First-principles data

Task: estimate the r²SCAN+rVV10 result for the reaction Al* + 3 F* + NMe3(g) → Al vacancy + AlF3(NMe3)(g) at a top Al atom (originally bonded to 5 F) on (01-12) surface of α-AlF3 at its pentacoordinate site (1.92 nm² supercell) (remark: not checked against measurements).
Answer: overall reaction energy per atom removed 3.57 eV

Task: estimate the rev-vdW-DF2//r²SCAN+rVV10 result for the reaction Ga* + 3 F* + Hdmae(g) → Ga vacancy + GaF2(dmae)(g) + HF(g) (dmae = 2-dimethylaminoethoxide) at a top Ga atom (originally bonded to 5 F) on GaF3(01-12) at its fivefold site (2.01 nm² cell) (remark: r2SCAN+rVV10 missed its lab check on which materials etch).
Answer: overall reaction energy per atom removed 2.78 eV

Task: estimate the RPBE//r²SCAN+rVV10 result for the etch reaction ZrO2(s) + 4 CF3COOH(g) → Zr(CF3COO)4(g) + 2 H2O(g) of ZrO2 bulk phase (space group P21/c) (remark: only r2SCAN+rVV10 has a lab check's verdict).
Answer: overall reaction energy per atom removed 0.30 eV

Task: estimate the ωB97M-V//r²SCAN+rVV10 result for the reaction Sn* + 4 F* + 3 Zn(C2H5)2(g) → Sn vacancy + SnF(C2H5)3(g) + 3 ZnF(C2H5)(g) at a top Sn atom (originally bonded to 6 F) on (001) facet of SnF4 (1.65 nm² supercell) (remark: r2SCAN+rVV10 missed its lab check on which materials etch).
Answer: overall reaction energy per atom removed 2.47 eV

Q: What does RPBE//r²SCAN+rVV10 give for the reaction Y* + 3 HCl(g) + THF(g) → Y vacancy holding 3 H + YCl3(THF)(g) at a top Y atom (originally bonded to 5 O) on Y2O3 (bixbyite), (111) surface, no adsorbates (1.94 nm² supercell) (remark: not checked against measurements)?
A: The overall reaction energy per atom removed is -1.82 eV.